Computed values

With r²SCAN, we obtain for vacancy-assisted Mn migration in HfB2 in P6/mmm (substituting for Hf, as a complex with a vacant Hf site) a QTAIM charge of Mn in the ground-state configuration of 1.01 e, a m_Mn, lowest-energy state of 3.55 μ_B, a ground-state relaxation volume of -5.8 Å3, a d_min(Mn-B) in the lowest-energy configuration of 2.47 Å and a d_min(Mn-Hf) in the lowest-energy configuration of 3.11 Å.